## GeSe2 (amorphous), reaction Ge-Se + H2S → Ge-SH + H-Se of one molecule with one Ge-Se bond, mean over 3 typical bonds
r²SCAN+rVV10 results
remark: barely checked against measurements; a learned potential made the glass; probably about 0.2 eV too low, to judge by coupled cluster on molecules; at some sites it includes a lasting rearrangement of the glass
E_TS (vs. free gas + empty glass): 1.19 eV

## RuO4 on the hydroxylated (001) facet of monoclinic-phase HfO2 bearing 7.6 bridging OH nm⁻², coverage 0.95 per nm², intact
RPA@PBEsol//r²SCAN+rVV10 results
remark: not checked against measurements
adsorption energy, defined as E(adsorbate/surface) − E(surface) − E(free adsorbate): -0.48 eV

## clean silver (111) surface, ordered monolayer of the thiol C12H23F3S (R-SH → RS* + ½ H2, R = 12,12,12-trifluorododecyl), 3.97 molecules per nm², 2 per cell
r²SCAN+rVV10 on rev-vdW-DF2 geometries results
remark: not checked against measurements; without the metal adatoms that real thiolates bind
monolayer formation energy per molecule from the uncoated substrate and the vapor (negative values favorable): -1.89 eV

## thermal ALD of CoAl on Al/Co-terminated CoAl(110) from Co(tmeda)Cl2, then Al(CH3)3, then H2, doses: 10 Pa for 2 s then 100 Pa for 10 s then 100 Pa for 10 s, with 5 s purges, tmeda: tetramethylethylenediamine
a mean-field microkinetic model on RPBE//rev-vdW-DF2 (worse than guessing on published processes) results
remark: this model missed its lab check; the model has no sink for the precursor's carbon, so any that stays limits growth; no growth of CoAl, with solid AlN favoured; that may be false, as this functional puts deposition too far uphill
net number of Al atoms deposited per unit area per cycle at 100 °C: 0.00 atoms/nm²
net number of Co atoms deposited per unit area per cycle at 100 °C: 0.00 atoms/nm²

## gallium(III) nitride, Mo interstitial (Mo_i), charge +4, atom: Mo with 5 N at 1.75 to 2.26 Å and 5 Ga at 2.44 to 2.63 Å, part of the defect
r²SCAN ΔSCF results
remark: such values missed their lab check, which had only other elements
initial-state component of the Mo 3d XPS chemical shift, referenced to molybdenum substituting for gallium in the +3 charge state: -1.30 eV

## dissociation of adsorbed AlH(CH3) into adsorbed AlH and CH3 on the Al-terminated NiAl(100) surface
rev-vdW-DF2 results
remark: this method puts whole depositions too far uphill
reaction energy at infinite separation of the adsorbed species: -0.22 eV

## dissociation of adsorbed SiHF2 into adsorbed SiHF and F on Rh(100)
harmonic transition-state theory on RPBE//rev-vdW-DF2 results
remark: only an estimate, as no saddle converged; a reactant or product has no intact minimum; further bonds break past the saddle
log10(k_f/s⁻¹) at 200 °C: 11.0
log10(k_f/s⁻¹) at 300 °C: 11.2
log10(k_f/s⁻¹) at 400 °C: 11.3

## metal–ferroelectric–metal stack (P4mm PbTiO3 (001) film, NiAl (001) electrodes with Ni termination, short-circuited), 16 cation planes thick, ending in TiO2 below and PbO above, CsCl-type NiAl strained to fit the film, abrupt single-domain model, polarized toward the top interface, planes counted from the interface that the polarization points away from
r²SCAN+rVV10 results
remark: not checked against measurements
mean net Bader charge on the cations of cation layer 13: 2.29 e
mean net Bader charge on the cations of cation layer 14: 1.43 e
mean net Bader charge on the cations of cation layer 15: 2.29 e
mean net Bader charge on the cations of cation layer 16: 1.02 e

## reaction MoHCp(CO)3* + H* → MoH(CO)3* + CpH* on Mo(110) precovered with 11.4 H per nm², 1.75 nm² cell
harmonic transition-state theory on RPBE//rev-vdW-DF2 results
remark: it may split as it lands; the barrier may be far too high, as the path may not begin at the reactant's lowest pose; the path's real top is probably higher; only an estimate, as no saddle converged; may be too fast, as any rise to the separated fragments isn't counted
log10 of the site-normalized forward rate constant in s⁻¹ at unit coverages, 200 °C: -26.1
log10 of the site-normalized forward rate constant in s⁻¹ at unit coverages, 300 °C: -19.0
log10 of the site-normalized forward rate constant in s⁻¹ at unit coverages, 400 °C: -14.0

## Ge(111), with one H on each top Ge atom, etch step (*Ge)GeCl3 + HF(g) → *GeH + GeCl3F(g) (HF breaking the last Ge-Ge back bond), 1.25 nm² cell
HSE06-D3(BJ)//r²SCAN+rVV10 results
remark: its k-points omit Γ, so the gap may be too wide
calculated band gap of the thin slab before the reaction step, including surface states: 1.82 eV
E_HOMO − E_vac of the slab before reaction: -5.52 eV
E_LUMO (slab, before reaction, vs. vacuum): -3.70 eV
calculated thin-slab band gap including surface states at the transition state: 1.54 eV
calculated thin-slab E_gap incl. surface states after reaction and desorption of any volatile product: 1.82 eV
E_HOMO − E_vac of the slab (after the step, any gaseous product desorbed): -4.87 eV

## bare β-Ga2O3(010), etch step CH2F2(g) → CH2F (on 1 O) + F (on 2 Ga), with the surface's O-Ga formed (CH2F2 breaking its C-F bond), 1.37 nm² cell
r²SCAN+rVV10 results
remark: the surface is metastable, as it has a lower form; charges from the smooth valence density
sum of the Bader charges of the atoms from the gas phase at the TS: -0.06 e
combined Bader charge of the atoms originally in the gas phase, with the products still adsorbed: -0.17 e

## magnesia, N–H defect pair (N_O–H_i), charge -1, spin 1/2, about Cs symmetry, nucleus: O with 1 H at 1.98 Å and 6 Mg at 2.05 to 2.19 Å, 1.98 Å from the atom with the most spin
PBEsol on HSE06 geometries results
remark: this charge is never the stable one
¹⁷O isotropic hyperfine coupling constant: -67.4 MHz
¹⁷O anisotropic hfi parameter (A∥ − a)/2: -14.9 MHz
¹⁷O quadrupolar coupling constant C_Q: -0.20 MHz
net spin within the atom's Voronoi cell: 0.093 electrons

## reaction SiH3N(CH3)2* → N(CH3)2* + SiH3* on Si-terminated tetragonal MoSi2(112) precovered with 3.6 (Cp) per nm², 1.65 nm² cell
optB88-vdW//rev-vdW-DF2 results
remark: the same calculation in rev-vdW-DF2 missed its lab check on clean surfaces' barriers; the layer rearranges into a higher form than its reference, and a lower one may exist; the search may have missed a lower arrangement of the layer; it binds differently on the clean surface; the clean surface's cell may differ in width
transition-state energy relative to that on the clean surface, both referenced to the gas phase: 1.83 eV

## GeH4 adsorbed on fluorinated rutile SnO2(110), with 4.7 terminal F and 4.7 bridging F per nm², coverage 0.78 per nm², reacted: split into GeH2 (on F) and H2 (unbound), 2 Ge-H bonds opened and 1 H-H bond formed
r²SCAN+rVV10 results
remark: not checked against measurements; electrons probably enter the slab's conduction band, so it's sensitive to the cell and method; depends on the slab's thickness; other products may be lower
reactive adsorption energy E_ads vs. gas-phase adsorbate (more negative = stronger binding): -0.41 eV

## [FeI(H2O)5]²⁺ + I⁻ = [FeI2(H2O)4]⁺ + H2O in aqueous solution
ωB97M-V/C-PCM//B3LYP-D4 with no outer waters results
remark: the same calculation in ωB97M-V/SMD missed its lab check
log K for binding at 25 °C: 7.5

## a-In2O3, In atom (with a share of the trapped electrons; neighbours O at 2.14, 2.22, 2.22 and 2.29 Å; nearest metal In at 3.04 Å; 1.91 Å from the defect) at an O vacancy (charge 0; the missing O was bonded to 4 In; nearest metals In at 1.9 Å, In at 2.0 Å, In at 2.4 Å, In at 2.5 Å and In at 3.6 Å)
HSE06 on r²SCAN geometries results
remark: such values missed their lab check, which had only other elements; a learned potential made the glass; it may ionize in a larger cell
¹¹⁵In NMR quadrupolar coupling parameter C_Q: -274 MHz
electric field gradient asymmetry parameter: 0.61

## Si0.5Ge0.5(100) with 19.6 O atoms per nm² adsorbed onto its 2×1 phase of doubly H-occupied dimers (one H on each atom), removal of one surface atom as SiO(g), 1.23 nm² cell
rev-vdW-DF2//r²SCAN+rVV10 results
remark: not checked against measurements; a rebuilt layer, which a real surface needn't reach; an upper bound; one random arrangement of the alloy
lowest-energy removal cost among the sites examined, any ligands taken off the surface: 4.86 eV

## β-silicon nitride in P6_3/m, vacancy–H defect pair (V_N–H_i), on the N site with 3 Si neighbours at a mean 1.73 Å, net spin 0 μB at charge +2 and 1 μB at charge +1
HISS results
remark: one charge is never the lowest (negative U); such values missed their lab check
Franck–Condon shift d_FC in charge state +2, from the geometry of charge state +1: 1.71 eV
Franck–Condon shift d_FC in charge state +1, from the geometry of charge state +2: 1.68 eV

## gas-phase dissociative ionization e⁻ + Co(CO)2(NO)(PMe3) → Co(CO)2(NO)⁺ + PMe3 + 2 e⁻
ωB97M-V//ωB97X-D3(BJ) results
remark: not checked against measurements; far from the other functionals; spin-contaminated
0 K thermochemical threshold energy: 8.84 eV

## OH-terminated amorphous SiO2 (4.1 OH nm⁻²), C atom (in a molecule with no bond to the surface; bonded to 3 H and C) of intact adsorbed HNEtMe, coverage 0.69 per nm²
r²SCAN on r²SCAN+rVV10 geometries results
remark: one small patch, and a learned potential made the glass; the surface is metastable, as it has a lower form; at best metastable, as a reacted form is lower
ground-state QTAIM charge of C: -0.03 e
atoms-in-molecules (AIM) charge on C with the core vacancy present and its charge counted: -1.13 e
core-hole-induced increase in the adsorbate's Bader electron count (overestimates CT): 0.07

## HF/4H-SiC(11-20) at 14.9 HF nm⁻², from the clean surface, reaction HF(g) → HF(surface, split or whole), 1.07 nm² cell
HSE06//r²SCAN+rVV10 results
remark: r2SCAN+rVV10 missed its lab check on metals; a rebuilt layer, which a real surface needn't reach
mean energy change of the reaction on going from zero to this coverage: -2.58 eV
mean reaction energy between 11.2 nm⁻² and this coverage: -1.49 eV

## Si-doped AlAs (F-43m, 3.4×10²⁰ cm⁻³, 1.56% of Al sites substituted), periodic array of neutral dopants, at the undoped r2SCAN lattice, no spin-orbit coupling
DFT (r2SCAN) results
remark: not checked against measurements
host-core-aligned shift of the valence band maximum (VBM) with doping: -0.013 eV
VBM spectral weight: 99 %
percentage contribution of silicon to the valence band maximum (VBM): 0.1 %
change in CBM energy due to doping, with the host atom cores as reference: -0.036 eV
unfolded weight at the conduction band edge E_c: 98 %
silicon character of the conduction band edge: 3.0 %

## gallium(III) arsenide, Si–Zn defect pair (Si_As–Zn_Ga), charge -1, spin 1/2, about C3v symmetry, nucleus: Ga with 1 Si at 2.38 Å and 3 As at 2.46 to 2.49 Å, 2.38 Å from the atom with the most spin, mean of 3 alike
PBEsol on HSE06 geometries results
net spin within the atom's Voronoi cell: 0.014 electrons

## a-InGaZnO4 (6.9 OH/nm²), band of the Ga-O stretch of OH bonded to Ga and Hf (mixed with the Hf-O stretch of OH bonded to Ga and Hf; one mode per cell) at the reacting site after the step O-HfCl3* + H2O → O-HfCl2(OH)* + HCl (earlier: HfCl4 binds at O-H and loses Cl as HCl), 1.2 nm² cell
r²SCAN+rVV10 results
remark: not checked against measurements; one small patch, and a learned potential made the glass; other bonds also changed, which the equation doesn't show; the product may have lower forms; less sure, as it couples to atoms that were held
IR intensity per cell with the field normal to the surface: 3.2 km/mol